Rb2PtP2 in Cmcm
functional: PBE
volume: 30 Å³/atom

ordered OsTe1.5Se0.5 in R-3, No. 148
functional: r²SCAN
volume: 21 Å³/atom

YCoAl in Cmcm, No. 63
functional: PBE
volume: 17 Å³/atom

Ba2La2As3 in I213, No. 199
functional: r²SCAN
volume: 31 Å³/atom

(H3O)BeAsO4 in P1, No. 1
functional: r²SCAN
volume: 9 Å³/atom

WMn2Co4Ga in P4/mmm, No. 123
functional: r²SCAN
volume: 12 Å³/atom

Li2Zn3O4 in P-4m2, No. 115
functional: PBEsol
volume: 11 Å³/atom

Sc2SnH2 in I4/mmm, No. 139
functional: r²SCAN
volume: 14 Å³/atom